Computed values

alpha-quartz SiO2 in P3221, Hf on Si's site next to P on Si's site, in its lowest form at each charge / HSE06 (remark: not checked against measurements) / E_f(strained) − E_f(unstrained) for q = +1 at EF = E_VBM, hydrostatic ΔV/V0 = -1.5% 41 meV / E_f(strained) − E_f(unstrained) for q = +1 at EF = E_VBM, hydrostatic ΔV/V0 = +1.5% -34 meV / formation enthalpy change of the defect in charge state +1 with -2% equibiaxial strain in the (001) plane, Fermi energy at the valence-band edge 93 meV / formation enthalpy change of the defect in charge state +1 with +2% equibiaxial strain in the (001) plane, Fermi energy at the valence-band edge -62 meV / change in defect formation energy at -1% strain under uniaxial stress along [100] for charge state +1, most favorable orientation, Fermi level at the VBM -42 meV / change in defect formation energy at +1% strain under uniaxial stress along [100] for charge state +1, most favorable orientation, Fermi level at the VBM -45 meV
wurtzite GaN in P63mc, Mg on Ga's site next to Mn on Ga's site, in its lowest form at each charge / HSE06 (remark: not checked against measurements) / E_f(strained) − E_f(unstrained) for q = -1 at EF = E_VBM, hydrostatic ΔV/V0 = -1.5% 82 meV / E_f(strained) − E_f(unstrained) for q = -1 at EF = E_VBM, hydrostatic ΔV/V0 = +1.5% -85 meV / formation enthalpy change of the defect in charge state -1 with -2% equibiaxial strain in the (001) plane, Fermi energy at the valence-band edge 135 meV / formation enthalpy change of the defect in charge state -1 with +2% equibiaxial strain in the (001) plane, Fermi energy at the valence-band edge -399 meV / change in defect formation energy at -1% strain under uniaxial stress along [100] for charge state -1, most favorable orientation, Fermi level at the VBM -15 meV / change in defect formation energy at +1% strain under uniaxial stress along [100] for charge state -1, most favorable orientation, Fermi level at the VBM -90 meV
4H-SiC, Sc at the Si position next to O in an interstitial position, most favourable atomic arrangement for each defect charge / HSE06 (remark: the spin is unsure; not checked against measurements) / E_f(strained) − E_f(unstrained) for q = +1 at EF = E_VBM, hydrostatic ΔV/V0 = -1.5% 389 meV / E_f(strained) − E_f(unstrained) for q = +1 at EF = E_VBM, hydrostatic ΔV/V0 = +1.5% -379 meV / formation enthalpy change of the defect in charge state +1 with -2% equibiaxial strain in the (001) plane, Fermi energy at the valence-band edge 1408 meV / formation enthalpy change of the defect in charge state +1 with +2% equibiaxial strain in the (001) plane, Fermi energy at the valence-band edge -1195 meV / change in defect formation energy at -1% strain under uniaxial stress along [100] for charge state +1, most favorable orientation, Fermi level at the VBM 223 meV / change in defect formation energy at +1% strain under uniaxial stress along [100] for charge state +1, most favorable orientation, Fermi level at the VBM -278 meV
InP, Cd at the In position next to a P vacancy, most favourable atomic arrangement for each defect charge / HSE06 / E_f(strained) − E_f(unstrained) for q = +2 at EF = E_VBM, hydrostatic ΔV/V0 = -1.5% 152 meV / E_f(strained) − E_f(unstrained) for q = +2 at EF = E_VBM, hydrostatic ΔV/V0 = +1.5% -155 meV / change in defect formation energy at -2% biaxial strain in the (001) plane, most favorable orientation, charge state +2, Fermi level at the VBM 300 meV / change in defect formation energy at +2% biaxial strain in the (001) plane, most favorable orientation, charge state +2, Fermi level at the VBM 30 meV / change in defect formation energy at -1% strain under uniaxial stress along [110] for charge state +2, most favorable orientation, Fermi level at the VBM 136 meV / change in defect formation energy at +1% strain under uniaxial stress along [110] for charge state +2, most favorable orientation, Fermi level at the VBM 4 meV
monoclinic ZrO₂, Ga at the Zr position next to Nb at the Zr position, most favourable atomic arrangement for each defect charge / HSE06 (remark: the pair may not be bound; the supercell may bias an open shell's anisotropy; not checked against measurements) / E_f(strained) − E_f(unstrained) for q = -2 at EF = E_VBM, hydrostatic ΔV/V0 = -1.5% -6 meV / E_f(strained) − E_f(unstrained) for q = -2 at EF = E_VBM, hydrostatic ΔV/V0 = +1.5% 41 meV / formation enthalpy change of the defect in charge state -2 with -2% equibiaxial strain in the (001) plane, Fermi energy at the valence-band edge -11 meV / formation enthalpy change of the defect in charge state -2 with +2% equibiaxial strain in the (001) plane, Fermi energy at the valence-band edge 16 meV / ΔEf (q = -2, EF = E_VBM) at -1% strain under uniaxial stress along [100] 60 meV / ΔEf (q = -2, EF = E_VBM) at +1% strain under uniaxial stress along [100] -54 meV
C in Fd-3m, Sn on C's site next to a vacancy of C, in its lowest form at each charge / HSE06 / E_f(strained) − E_f(unstrained) for q = -1 at EF = E_VBM, hydrostatic ΔV/V0 = -1.5% 477 meV / E_f(strained) − E_f(unstrained) for q = -1 at EF = E_VBM, hydrostatic ΔV/V0 = +1.5% -469 meV / change in defect formation energy at -2% biaxial strain in the (001) plane, most favorable orientation, charge state -1, Fermi level at the VBM 888 meV / change in defect formation energy at +2% biaxial strain in the (001) plane, most favorable orientation, charge state -1, Fermi level at the VBM -1418 meV / change in defect formation energy at -1% strain under uniaxial stress along [110] for charge state -1, most favorable orientation, Fermi level at the VBM 62 meV / change in defect formation energy at +1% strain under uniaxial stress along [110] for charge state -1, most favorable orientation, Fermi level at the VBM -521 meV
α-Al₂O₃ in R3̄c, C at the O position next to Cl at the O position, most favourable atomic arrangement for each defect charge / HSE06 (remark: not checked against measurements) / E_f(strained) − E_f(unstrained) for q = +1 at EF = E_VBM, hydrostatic ΔV/V0 = -1.5% 391 meV / E_f(strained) − E_f(unstrained) for q = +1 at EF = E_VBM, hydrostatic ΔV/V0 = +1.5% -386 meV / formation enthalpy change of the defect in charge state +1 with -2% equibiaxial strain in the (001) plane, Fermi energy at the valence-band edge 972 meV / formation enthalpy change of the defect in charge state +1 with +2% equibiaxial strain in the (001) plane, Fermi energy at the valence-band edge -742 meV / change in defect formation energy at -1% strain under uniaxial stress along [100] for charge state +1, most favorable orientation, Fermi level at the VBM 144 meV / change in defect formation energy at +1% strain under uniaxial stress along [100] for charge state +1, most favorable orientation, Fermi level at the VBM -149 meV
Ge, substitutional Bi impurity next to a substitutional N impurity, most favourable atomic arrangement for each defect charge / HSE06 / ΔEf (q = 0) at a hydrostatic volume change ΔV/V0 = -1.5% -62 meV / ΔEf (q = 0) at a hydrostatic volume change ΔV/V0 = +1.5% 56 meV / ΔEf at -2% biaxial strain in the (001) plane, lowest-energy defect orientation, q = 0 -140 meV / ΔEf at +2% biaxial strain in the (001) plane, lowest-energy defect orientation, q = 0 69 meV / formation energy at -1% strain under [110] uniaxial stress relative to the unstrained crystal, charge state 0, energetically most favourable orientation -92 meV / formation energy at +1% strain under [110] uniaxial stress relative to the unstrained crystal, charge state 0, energetically most favourable orientation -43 meV
AlN, C at the N position next to Zn at the Al position, most favourable atomic arrangement for each defect charge / HSE06 (remark: the spin is unsure; not checked against measurements) / ΔEf (q = 0) at a hydrostatic volume change ΔV/V0 = -1.5% 141 meV / ΔEf (q = 0) at a hydrostatic volume change ΔV/V0 = +1.5% -142 meV / formation energy at -2% (001) biaxial strain relative to the unstrained crystal, q = 0 484 meV / formation energy at +2% (001) biaxial strain relative to the unstrained crystal, q = 0 -471 meV / formation energy change ΔE_form of the defect in charge state 0 (uniaxial stress ∥ [100], -1% strain) 75 meV / formation energy change ΔE_form of the defect in charge state 0 (uniaxial stress ∥ [100], +1% strain) -93 meV
Si, substitutional Pd impurity next to H in an interstitial position, most favourable atomic arrangement for each defect charge / HSE06 / E_f(strained) − E_f(unstrained) for q = +1 at EF = E_VBM, hydrostatic ΔV/V0 = -1.5% 8 meV / E_f(strained) − E_f(unstrained) for q = +1 at EF = E_VBM, hydrostatic ΔV/V0 = +1.5% -10 meV / change in defect formation energy at +2% biaxial strain in the (001) plane, most favorable orientation, charge state +1, Fermi level at the VBM -43 meV / change in defect formation energy at -1% strain under uniaxial stress along [110] for charge state +1, most favorable orientation, Fermi level at the VBM 28 meV / change in defect formation energy at +1% strain under uniaxial stress along [110] for charge state +1, most favorable orientation, Fermi level at the VBM -93 meV
tetragonal HfSiO₄ in I4₁/amd, Al at the Si position next to B at the Si position, most favourable atomic arrangement for each defect charge / HSE06 (remark: the pair may not be bound; not checked against measurements) / E_f(strained) − E_f(unstrained) for q = -2 at EF = E_VBM, hydrostatic ΔV/V0 = -1.5% -20 meV / E_f(strained) − E_f(unstrained) for q = -2 at EF = E_VBM, hydrostatic ΔV/V0 = +1.5% 7 meV / formation enthalpy change of the defect in charge state -2 with -2% equibiaxial strain in the (001) plane, Fermi energy at the valence-band edge -116 meV / formation enthalpy change of the defect in charge state -2 with +2% equibiaxial strain in the (001) plane, Fermi energy at the valence-band edge 24 meV / change in defect formation energy at -1% strain under uniaxial stress along [100] for charge state -2, most favorable orientation, Fermi level at the VBM -26 meV / change in defect formation energy at +1% strain under uniaxial stress along [100] for charge state -2, most favorable orientation, Fermi level at the VBM 11 meV
rutile SnO2 in P42/mnm, Co on Sn's site, in its lowest form at each charge / HSE06 (remark: the spin is unsure; the supercell may bias an open shell's anisotropy; not checked against measurements) / E_f(strained) − E_f(unstrained) for q = +1 at EF = E_VBM, hydrostatic ΔV/V0 = -1.5% -206 meV / E_f(strained) − E_f(unstrained) for q = +1 at EF = E_VBM, hydrostatic ΔV/V0 = +1.5% 189 meV / formation enthalpy change of the defect in charge state +1 with -2% equibiaxial strain in the (001) plane, Fermi energy at the valence-band edge -352 meV / formation enthalpy change of the defect in charge state +1 with +2% equibiaxial strain in the (001) plane, Fermi energy at the valence-band edge 218 meV / ΔEf (q = +1, EF = E_VBM) at -1% strain under uniaxial stress along [100] -33 meV / ΔEf (q = +1, EF = E_VBM) at +1% strain under uniaxial stress along [100] 27 meV